Calculated properties

According to a mean-field microkinetic model on rev-vdW-DF2 (worse than guessing on published processes), thermal atomic layer deposition of Mo on Mo(110) using Mo((CH3)3CN)2(N(CH3)2)2 followed by B2H6 (doses: 10 Pa for 2 s then 100 Pa for 10 s, with 5 s purges) (remark: this model missed its lab check; the model has no sink for the precursor's carbon, so any that stays limits growth; saturation is unsure, as dense layers rebuild the surface; no growth of Mo, with solid B favoured; that may be false, as this functional puts deposition too far uphill) has a net growth per cycle (GPC) of Mo at 200 °C of 0.00 atoms/nm², a net growth per cycle (GPC) of Mo at 300 °C of 0.00 atoms/nm² and a net growth per cycle (GPC) of Mo at 400 °C of 0.00 atoms/nm².